Calculated properties

## gaseous RuCl(CO)⁻, triplet, anion of: carbonylchlororuthenium
ωB97X-D3(BJ) results
Ru–Cl separation: 2.410 angstrom
Ru–C separation: 1.801 angstrom
C–Ru–Cl valence angle: 180 degrees

## pre-reactive complex for gas-phase ligand exchange between RuCl2(CO)3 and BH3 to form RuHCl(CO)3 and BH2Cl, singlet
ωB97X-D3(BJ) results
Ru-Cl bond length (bond that breaks during the reaction): 2.36 angstrom
Mayer bond order for the ruthenium–chlorine bond that undergoes cleavage in the reaction: 0.95
B-H bond length (bond that breaks during the reaction): 1.29 angstrom
Mayer bond order for the boron–hydrogen bond that undergoes cleavage in the reaction: 0.64
r_Ru–H (bond formed during the reaction): 1.76 angstrom
Ru-H Mayer bond order (bond formed by the reaction): 0.32

## gaseous RuCl2(CO)3⁻, doublet, anion of: tricarbonyldichlororuthenium
ωB97X-D3(BJ) results
Ru–Cl distance (center to ligand): 2.416 angstrom
shortest centre–ligand Ru–C bond distance: 1.867 angstrom
longest centre–ligand distance r_max(Ru–C): 1.934 angstrom
minimum C-Ru-C angle: 93 degrees
maximum C-Ru-C angle: 95 degrees
smallest carbon–ruthenium–chlorine angle: 86 degrees

## gas-phase silylation reaction RuCl4 + Si2H6 → Ru(SiH3)Cl3 + SiH3Cl
ωB97X-D3(BJ) results
remark: a ground state's spin is unsure
distance between the Ru and Cl atoms of the reacting bond in the first reactant: 2.16 angstrom
Mayer bond index for the Ru-Cl bond that reacts in the first reactant: 1.10
first reactant's Hirshfeld charge on ruthenium: 0.51 e

## gaseous RuCl(CO)3, name: tricarbonylchlororuthenium
ωB97X-D3(BJ) results
Ru–Cl separation: 2.348 angstrom
shortest centre–ligand Ru–C bond distance: 1.881 angstrom
longest centre–ligand distance r_max(Ru–C): 1.974 angstrom
minimum C-Ru-C angle: 92 degrees
maximum C-Ru-C angle: 175 degrees
smallest carbon–ruthenium–chlorine angle: 88 degrees

## the transition state of the gas-phase ligand exchange RuCl4 + BH3 → RuHCl3 + BH2Cl, singlet path, step 2 of 2
ωB97X-D3(BJ) results
Ru-Cl bond length (bond that breaks during the reaction): 2.98 angstrom
Mayer bond order for the ruthenium–chlorine bond that undergoes cleavage in the reaction: 0.15
B-H bond length (bond that breaks during the reaction): 1.38 angstrom
Mayer bond order for the boron–hydrogen bond that undergoes cleavage in the reaction: 0.47
r_Ru–H (bond formed during the reaction): 1.67 angstrom
Ru-H Mayer bond order (bond formed by the reaction): 0.45

## RuCl4 + AlH3 → RuHCl3 + AlH2Cl (gas-phase ligand exchange)
ωB97X-D3(BJ) results
remark: a ground state's spin is unsure
distance between the Ru and Cl atoms of the reacting bond in the first reactant: 2.16 angstrom
Mayer bond index for the Ru-Cl bond that reacts in the first reactant: 1.10
first reactant's Hirshfeld charge on ruthenium: 0.51 e

## RuCl2(CO)3 + BH3 → RuHCl(CO)3 + BH2Cl (gas-phase ligand exchange)
ωB97X-D3(BJ) results
distance between the Ru and Cl atoms of the reacting bond in the first reactant: 2.31 angstrom
Mayer bond index for the Ru-Cl bond that reacts in the first reactant: 0.95
first reactant's Hirshfeld charge on ruthenium: 0.39 e
bond distance d(B–H) (reactant 2, reacting bond): 1.20 angstrom
MBO(B–H) for the reacting bond in the second reactant: 0.98
B Hirshfeld charge (reactant 2): 0.18 e

## gaseous RuCl2(CO)3, name: tricarbonyldichlororuthenium
ωB97X-D3(BJ) results
Ru–Cl distance (center to ligand): 2.312 angstrom
shortest centre–ligand Ru–C bond distance: 1.828 angstrom
longest centre–ligand distance r_max(Ru–C): 1.927 angstrom
minimum C-Ru-C angle: 90 degrees
maximum C-Ru-C angle: 97 degrees
smallest carbon–ruthenium–chlorine angle: 86 degrees

## gaseous RuCl(OH), name: chloro(hydroxo)ruthenium
ωB97X-D3(BJ) results
Ru–Cl separation: 2.251 angstrom
Ru–O separation: 1.893 angstrom
Cl–Ru–O valence angle: 179 degrees

## gaseous RuCl3Br⁻, quartet, anion of: bromotrichlororuthenium
ωB97X-D3(BJ) results
Ru–Cl distance (center to ligand): 2.275 angstrom
Ru–Br separation: 2.425 angstrom
smallest bromine–ruthenium–chlorine angle: 90 degrees
θ_max(Br–Ru–Cl): 176 degrees
minimum Cl-Ru-Cl angle: 90 degrees
maximum Cl-Ru-Cl angle: 177 degrees

## gaseous RuCl2(NH2)⁺, triplet, cation of: amidodichlororuthenium
ωB97X-D3(BJ) results
Ru–Cl distance (center to ligand): 2.136 angstrom
Ru–N separation: 1.787 angstrom
Cl–Ru–Cl interatomic angle: 134 degrees
Cl–Ru–N valence angle: 113 degrees

## gaseous RuCl(CO)3⁻, singlet, anion of: tricarbonylchlororuthenium
ωB97X-D3(BJ) results
Ru–Cl separation: 2.401 angstrom
shortest centre–ligand Ru–C bond distance: 1.824 angstrom
longest centre–ligand distance r_max(Ru–C): 1.898 angstrom
minimum C-Ru-C angle: 89 degrees
maximum C-Ru-C angle: 142 degrees
smallest carbon–ruthenium–chlorine angle: 94 degrees

## homogeneous gas reaction RuCl4 + H → RuCl3 + HCl (abstraction by H)
ωB97X-D3(BJ) results
remark: a ground state's spin is unsure
distance between the Ru and Cl atoms of the reacting bond in the first reactant: 2.16 angstrom
Mayer bond index for the Ru-Cl bond that reacts in the first reactant: 1.10
first reactant's Hirshfeld charge on ruthenium: 0.51 e